{"formula": "amorphous SiO2 on amorphous InGaZnO4", "case": "Ga atom (bonded to 3 O at 1.83 to 1.89 Å and 1 N at 1.91 Å; bonded to the added N; 2.7 Å into the amorphous InGaZnO4 from the interface) at an O vacancy with added N (charge 0; spin moment 1 μB; 1.3 Å into the amorphous InGaZnO4 from the interface) in a stack", "xc": "r2SCAN ΔSCF on HSE06 geometries", "remark": "atoms' shifts narrowly missed their lab check; one small model of the interface; the mean of any spin-split line", "core-level Ga 2p binding-energy shift (relative to the mean line inside the amorphous InGaZnO4 without the defect) [eV]": -0.27}
{"formula": "amorphous HfO₂ film on amorphous InGa₃Zn₂O₈", "case": "Ga atom (bonded to 2 O at 1.83 to 1.85 Å and 2 N at 1.87 to 1.99 Å; bonded to the added N; 1.0 Å into the amorphous InGa3Zn2O8 from the interface) at an O vacancy with 2 N in place of 2 O beside it (charge 0; 0.2 Å into the amorphous InGa3Zn2O8 from the interface) in a stack", "xc": "HSE06 ΔSCF", "remark": "atoms' shifts narrowly missed their lab check; one small model of the interface; includes a wider rearrangement of the stack; atoms move off their sites", "core-level Ga 2p binding-energy shift (relative to the same atom without the defect) [eV]": -0.45}
{"formula": "zinc-blende GaP", "sg": "F4̄3m, No. 216", "case": "gallium–phosphorus divacancy, charge -2, atom: Ga with 4 P at 2.31 to 2.39 Å, 3.8 Å from the defect", "xc": "r2SCAN ΔSCF", "remark": "such values missed their lab check, which had only other elements; one k-point can split like atoms by about 0.3 eV", "core-level Ga 2p binding-energy shift (relative to the perfect crystal) [eV]": -0.85, "initial-state part of the Ga 2p shift (relative to the perfect crystal) [eV]": -0.83, "final-state (screening) part of the Ga 2p shift (relative to the perfect crystal) [eV]": -0.02}
{"formula": "epitaxial Al₀.₂₅Ga₀.₇₅N on GaN(0001) with no misfit strain relaxation", "case": "Ga atom (bonded to 1 H at 1.83 Å and 4 N at 1.97 to 2.02 Å; bonded to the added H; 3.5 Å into the GaN from the interface at the Ga face (0001) of GaN) at interstitial H (charge -1; 2.9 Å into the GaN from the interface at the Ga face (0001) of GaN) in a stack", "xc": "HSE06 ΔSCF", "remark": "atoms' shifts narrowly missed their lab check; one small model of the interface; the alloy is an ordered stand-in", "core-level Ga 2p binding-energy shift (relative to the mean line inside the GaN without the defect) [eV]": -0.68}
{"formula": "amorphous InGaZnO_x (In/Ga/Zn molar ratio 2/1/3)", "case": "Ga atom (neighbours O at 1.86, 1.89, 1.89 and 1.93 Å; H at 1.82 Å; nearest metal Zn at 2.87 Å; 1.82 Å from the defect) at an O vacancy with two H 3.6 and 3.9 Å away (charge +2; as one H on metal and a hydroxyl; the missing O was bonded to 1 In and 3 Zn; the metals nearest to the vacant site are Zn at 1.7 Å, Zn at 2.2 Å, Zn at 2.2 Å, In at 2.5 Å and Zn at 3.0 Å)", "xc": "r2SCAN ΔSCF", "remark": "not checked against measurements; a learned potential made the glass; without the cell's charged background, about 0.2 eV higher per unit of positive charge", "core-level Ga 2p binding-energy shift (relative to its element's mean in the defect-free film) [eV]": -0.05}
{"formula": "amorphous Ga-Zn mixed oxide with a molar Ga-to-Zn ratio of 2:1", "case": "Ga atom (neighbours O at 1.89, 1.91, 1.94 and 2.01 Å; H at 1.64 Å; nearest metal Zn at 2.91 Å; 1.64 Å from the defect) at an O vacancy holding one H (charge -1; as H on metal; the missing O was bonded to 3 Ga; nearest metals Ga at 1.5 Å, Ga at 2.0 Å, Zn at 2.7 Å, Ga at 2.8 Å and Zn at 3.4 Å)", "xc": "LAK ΔSCF on r2SCAN geometries", "remark": "not checked against measurements; a learned potential made the glass; metals trap two of the electrons; without the cell's charged background, about 0.2 eV higher per unit of positive charge", "core-level Ga 2p binding-energy shift (relative to its element's mean in the defect-free film) [eV]": -0.29}
{"formula": "amorphous In-Ga mixed oxide with a molar In-to-Ga ratio of 2:1", "case": "Ga atom (neighbours O at 1.84, 1.87, 1.89, 1.99 and 2.16 Å; nearest metal Ga at 2.86 Å), melt-quench model no. 6, without defects", "xc": "r2SCAN ΔSCF", "remark": "not checked against measurements; a learned potential made the glass", "core-level Ga 2p binding-energy shift (relative to its element's mean in the defect-free film) [eV]": 0.05}
{"formula": "amorphous In-Ga mixed oxide with a molar In-to-Ga ratio of 1:5", "case": "Ga atom (neighbours O at 1.81, 1.83, 1.83 and 1.88 Å; nearest metal Ga at 2.99 Å; 2.67 Å from the defect) at interstitial H (charge +1; as a hydroxyl; nearest metals Ga at 2.4 Å, Ga at 2.5 Å, Ga at 2.7 Å, Ga at 2.7 Å and In at 3.5 Å)", "xc": "LAK ΔSCF on r2SCAN geometries", "remark": "not checked against measurements; a learned potential made the glass; includes a lasting rearrangement of the glass; without the cell's charged background, about 0.2 eV higher per unit of positive charge", "core-level Ga 2p binding-energy shift (relative to its element's mean in the defect-free film) [eV]": -0.17}
{"formula": "GaN(0001) with an overlayer of HfO₂", "case": "Ga atom (bonded to 4 N at 1.86 to 2.05 Å; 1.9 Å from the defect's centre; 1.5 Å into the GaN from the interface at the N face (000-1) of GaN) at an N dangling bond (backed by three Ga) (charge -1; 1.1 Å into the GaN from the interface at the N face (000-1) of GaN) in a stack", "xc": "PBEsol ΔSCF on HSE06 geometries", "remark": "atoms' shifts narrowly missed their lab check; one small model of the interface", "core-level Ga 2p binding-energy shift (relative to the same atom without the defect) [eV]": -0.66, "initial-state part of the Ga 2p shift (relative to the same atom without the defect) [eV]": -0.62, "final-state (screening) part of the Ga 2p shift (relative to the same atom without the defect) [eV]": -0.04}
{"formula": "amorphous Ga-Zn mixed oxide with a molar Ga-to-Zn ratio of 5:1", "case": "Ga atom (neighbours O at 1.87, 1.92 and 1.93 Å; H at 1.56 Å; nearest metal Ga at 3.04 Å; 1.56 Å from the defect) at an O vacancy with one H 2.9 Å away (charge -1; as H on metal; the missing O was bonded to 3 Ga; the metals nearest to the vacant site are Ga at 1.6 Å, Ga at 1.6 Å, Ga at 2.1 Å, Ga at 3.4 Å and Ga at 3.4 Å)", "xc": "r2SCAN ΔSCF", "remark": "not checked against measurements; a learned potential made the glass; metals trap two of the electrons; without the cell's charged background, about 0.2 eV higher per unit of positive charge", "core-level Ga 2p binding-energy shift (relative to its element's mean in the defect-free film) [eV]": -0.25}
{"formula": "amorphous In-Ga mixed oxide with a molar In-to-Ga ratio of 1:2", "case": "Ga atom (neighbours O at 1.86, 1.87, 1.88, 1.95 and 2.06 Å; nearest metal Ga at 3.02 Å), melt-quench model no. 8, without defects", "xc": "HSE06 ΔSCF on r2SCAN geometries", "remark": "not checked against measurements; a learned potential made the glass", "core-level Ga 2p binding-energy shift (relative to its element's mean in the defect-free film) [eV]": -0.27}
{"formula": "amorphous Ga-Zn mixed oxide with a molar Ga-to-Zn ratio of 1:1", "case": "Ga atom (with a share of the trapped electrons; neighbours O at 1.80 and 1.90 Å; H at 2.14 Å; nearest metal Zn at 2.35 Å; 1.85 Å from the defect) at an O vacancy holding one H (charge -1; as H on metal; the missing O was bonded to 2 Ga and 1 Zn; nearest metals Ga at 1.8 Å, Ga at 1.8 Å, Zn at 2.4 Å, Zn at 3.0 Å and Zn at 3.3 Å)", "xc": "LAK ΔSCF on r2SCAN geometries", "remark": "not checked against measurements; a learned potential made the glass; metals trap two of the electrons; without the cell's charged background, about 0.2 eV higher per unit of positive charge", "core-level Ga 2p binding-energy shift (relative to its element's mean in the defect-free film) [eV]": -0.55}
{"formula": "β-Ga₂O₃", "case": "pair made of Ti replacing Ga and an O interstitial, charge -1, on the Ga site with 6 O at 1.94 to 2.07 Å, atom: Ga with 5 O at 1.89 to 1.93 Å, 1.9 Å from the defect", "xc": "r2SCAN ΔSCF", "remark": "such values missed their lab check, which had only other elements", "core-level Ga 2p binding-energy shift (relative to the same site in the perfect crystal) [eV]": -0.87, "core-level Ga 2p binding-energy shift (relative to the mean over Ga's sites in the perfect crystal) [eV]": -0.83, "initial-state part of the Ga 2p shift (relative to the same site in the perfect crystal) [eV]": -0.85, "final-state (screening) part of the Ga 2p shift (relative to the same site in the perfect crystal) [eV]": -0.02}
{"formula": "SiO₂/GaN stack with interfaces on the polar GaN faces", "case": "Ga atom (bonded to 3 N at 1.86 to 1.91 Å; 1.3 Å from the defect's centre; 1.0 Å into the GaN from the interface at the Ga face (0001) of GaN) at a Ga dangling bond (backed by three N) with added Cl (charge +2; 0.1 Å into the amorphous SiO2 from the interface at the Ga face (0001) of GaN) in a stack", "xc": "HSE06 ΔSCF", "remark": "atoms' shifts narrowly missed their lab check; one small model of the interface; the passivant doesn't stay bonded at the defect; the defect has rebonded away from its first site", "core-level Ga 2p binding-energy shift (relative to the same atom without the defect) [eV]": 2.40}
{"formula": "amorphous InGaZnO_x (In/Ga/Zn molar ratio 1/2/1)", "case": "Ga atom (neighbours O at 1.83, 1.84, 1.85, 1.99 and 2.08 Å; nearest metal Ga at 2.86 Å), melt-quench model no. 6, without defects", "xc": "LAK ΔSCF on r2SCAN geometries", "remark": "not checked against measurements; a learned potential made the glass", "core-level Ga 2p binding-energy shift (relative to its element's mean in the defect-free film) [eV]": -0.32}
{"formula": "amorphous InGaZnO_x (In/Ga/Zn molar ratio 3/2/1)", "case": "Ga atom (neighbours O at 1.86, 1.87, 1.99 and 2.04 Å; H at 1.67 Å; nearest metal Zn at 2.85 Å; 1.67 Å from the defect) at interstitial H (charge -1; as H on metal; nearest metals Ga at 1.7 Å, Zn at 1.7 Å, Ga at 2.4 Å, In at 2.9 Å and In at 2.9 Å)", "xc": "LAK ΔSCF on r2SCAN geometries", "remark": "not checked against measurements; a learned potential made the glass; usually not the lowest form at this charge; without the cell's charged background, about 0.2 eV higher per unit of positive charge", "core-level Ga 2p binding-energy shift (relative to its element's mean in the defect-free film) [eV]": -0.30}
{"formula": "ZB GaAs", "case": "pair made of an As-on-Ga antisite defect and O replacing As, charge -1, atom: Ga with 1 O at 1.89 Å and 3 As at 2.44 to 2.56 Å, 1.9 Å from the defect", "xc": "PBEsol ΔSCF on r2SCAN geometries", "remark": "such values missed their lab check, which had only other elements; one k-point can split like atoms by about 0.3 eV; it probably gave Ga-O's shift in GaAs the wrong sign", "core-level Ga 2p binding-energy shift (relative to the perfect crystal) [eV]": -0.17}
{"formula": "Al₀.₂₅Ga₀.₇₅N(0001) with an overlayer of Al₂O₃", "case": "Ga atom (bonded to 1 O at 1.84 Å and 3 N at 1.94 Å; bonded to the added O; 1.1 Å into the Al0.25Ga0.75N from the interface at the Ga face (0001) of Al0.25Ga0.75N) at a Ga dangling bond (backed by three N) with added OH (charge 0; 0.3 Å into the amorphous Al2O3 from the interface at the Ga face (0001) of Al0.25Ga0.75N) in a stack", "xc": "r2SCAN ΔSCF on HSE06 geometries", "remark": "atoms' shifts narrowly missed their lab check; one small model of the interface; the glass has partly ordered", "core-level Ga 2p binding-energy shift (relative to the mean line inside the Al0.25Ga0.75N without the defect) [eV]": 0.22}
{"formula": "amorphous InGaZnO_x (In/Ga/Zn molar ratio 1/4/1)", "case": "Ga atom (with a share of the trapped electrons; neighbours O at 1.89, 1.94 and 1.95 Å; nearest metal Ga at 2.60 Å; 2.54 Å from the defect) at interstitial H (charge -1; as a hydroxyl; nearest metals Ga at 2.4 Å, Ga at 2.4 Å, Ga at 2.5 Å, In at 2.6 Å and Ga at 2.8 Å)", "xc": "r2SCAN ΔSCF", "remark": "not checked against measurements; a learned potential made the glass; metals trap two of the electrons, and in HSE06 such forms are almost never as stable as charge +1; includes a lasting rearrangement of the glass; without the cell's charged background, about 0.2 eV higher per unit of positive charge", "core-level Ga 2p binding-energy shift (relative to its element's mean in the defect-free film) [eV]": -0.20}
{"formula": "amorphous In-Ga oxide (In:Ga = 3:1)", "case": "metal with a share of the trapped electrons at an O vacancy (charge 0)", "xc": "HSE06 ΔSCF on r2SCAN geometries", "remark": "not checked against measurements; a learned potential made the glass; some sites may ionize in a larger cell; some sites aren't minima in HSE06", "core-level Ga 2p binding-energy shift (relative to its element's mean in the defect-free film, mean over 14 sites where that is Ga) [eV]": -0.52, "core-level Ga 2p binding-energy shift (relative to its element's mean in the defect-free film, lowest of 14 sites where that is Ga) [eV]": -1.39, "core-level Ga 2p binding-energy shift (relative to its element's mean in the defect-free film, highest of 14 sites where that is Ga) [eV]": -0.14, "scatter (1σ) of the core-level Ga 2p binding-energy shift (over 14 sites where that is Ga) [eV]": 0.33}
{"formula": "zinc-blende GaSb", "case": "Sb vacancy, charge -1, atom: Ga with 3 Sb at 2.71 to 2.96 Å and 1 Ga at 2.84 Å, 2.1 Å from the defect", "xc": "HSE06 ΔSCF on r2SCAN geometries", "remark": "such values missed their lab check, which had only other elements; metastable, as the same atoms form a lower defect; one k-point can split like atoms by about 0.3 eV", "core-level Ga 2p binding-energy shift (relative to the perfect crystal) [eV]": -0.22}
{"formula": "amorphous Ga-Zn mixed oxide with a molar Ga-to-Zn ratio of 1:2", "case": "Ga atom (with a share of the trapped electrons; neighbours O at 1.89, 1.89 and 2.06 Å; nearest metal Zn at 2.52 Å; 1.95 Å from the defect) at an O vacancy (charge 0; the missing O was bonded to 2 Ga and 1 Zn; nearest metals Zn at 1.5 Å, Ga at 1.9 Å, Ga at 2.4 Å, Zn at 3.2 Å and Zn at 3.4 Å)", "xc": "LAK ΔSCF on r2SCAN geometries", "remark": "not checked against measurements; a learned potential made the glass", "core-level Ga 2p binding-energy shift (relative to its element's mean in the defect-free film) [eV]": -0.47}
{"formula": "amorphous In-Ga-Zn oxide (In:Ga:Zn = 5:1:3)", "case": "metal with a share of the trapped electrons at an O vacancy (charge 0)", "xc": "LAK ΔSCF on r2SCAN geometries", "remark": "not checked against measurements; a learned potential made the glass", "core-level Ga 2p binding-energy shift (relative to its element's mean in the defect-free film, mean over 5 sites where that is Ga) [eV]": -0.35, "core-level Ga 2p binding-energy shift (relative to its element's mean in the defect-free film, lowest of 5 sites where that is Ga) [eV]": -0.78, "core-level Ga 2p binding-energy shift (relative to its element's mean in the defect-free film, highest of 5 sites where that is Ga) [eV]": 0.02, "scatter (1σ) of the core-level Ga 2p binding-energy shift (over 5 sites where that is Ga) [eV]": 0.36}
{"formula": "amorphous In-Ga-Zn oxide (In:Ga:Zn = 2:3:1)", "case": "nearest metal to an H on metal at an O vacancy holding one H (charge +1)", "xc": "LAK ΔSCF on r2SCAN geometries", "remark": "not checked against measurements; a learned potential made the glass; without the cell's charged background, about 0.2 eV higher per unit of positive charge; some sites include a lasting rearrangement of the glass", "core-level Ga 2p binding-energy shift (relative to its element's mean in the defect-free film, mean over 20 sites where that is Ga) [eV]": 0.12, "core-level Ga 2p binding-energy shift (relative to its element's mean in the defect-free film, lowest of 20 sites where that is Ga) [eV]": -0.60, "core-level Ga 2p binding-energy shift (relative to its element's mean in the defect-free film, highest of 20 sites where that is Ga) [eV]": 0.66, "core-level Ga 2p binding-energy shift (relative to its element's mean in the defect-free film, mean over the 13 sites where it's bonded to 3 O and 1 H) [eV]": 0.12, "core-level Ga 2p binding-energy shift (relative to its element's mean in the defect-free film, mean over the 7 sites where it's bonded to 4 O and 1 H) [eV]": 0.11}
{"formula": "amorphous InGaZnO_x (In/Ga/Zn molar ratio 10/1/1)", "case": "Ga atom (neighbours O at 1.83, 1.85 and 1.87 Å; H at 1.63 Å; nearest metal Ga at 2.98 Å; 1.63 Å from the defect) at an O vacancy holding one H (charge +1; as H on metal; the missing O was bonded to 2 Ga and 1 Zn; nearest metals Ga at 1.8 Å, Zn at 1.9 Å, Ga at 2.8 Å, Ga at 3.2 Å and In at 3.5 Å)", "xc": "r2SCAN ΔSCF", "remark": "not checked against measurements; a learned potential made the glass; without the cell's charged background, about 0.2 eV higher per unit of positive charge", "core-level Ga 2p binding-energy shift (relative to its element's mean in the defect-free film) [eV]": -0.03}
{"formula": "amorphous Al₂O₃ film on amorphous InGaZnO₄", "case": "Ga atom (bonded to 6 O at 1.88 to 2.11 Å; bonded to the added O; 5.4 Å into the amorphous InGaZnO4 from the interface) at interstitial O (charge -2; 6.4 Å into the amorphous InGaZnO4 from the interface) in a stack", "xc": "HSE06 ΔSCF", "remark": "atoms' shifts narrowly missed their lab check; one small model of the interface; includes a wider rearrangement of the stack", "core-level Ga 2p binding-energy shift (relative to the mean line inside the amorphous InGaZnO4 without the defect) [eV]": -0.90}
{"formula": "amorphous phase of InGaZnO₄ (3 K/ps quench)", "case": "Ga atom (with a share of the trapped electrons; neighbours O at 1.94, 1.98, 2.07 and 2.25 Å; nearest metal Zn at 2.53 Å; 1.91 Å from the defect) at an O vacancy holding one H (charge -1; as H on metal; the missing O was bonded to 1 In, 1 Ga and 2 Zn; nearest metals Zn at 1.3 Å, Ga at 1.9 Å, Zn at 1.9 Å, In at 2.6 Å and Ga at 3.2 Å)", "xc": "LAK ΔSCF on r2SCAN geometries", "remark": "not checked against measurements; a learned potential made the glass; it may ionize in a larger cell; metals trap two of the electrons, and in HSE06 such forms are almost never as stable as charge +1; without the cell's charged background, about 0.2 eV higher per unit of positive charge", "core-level Ga 2p binding-energy shift (relative to its element's mean in the defect-free film) [eV]": -0.52}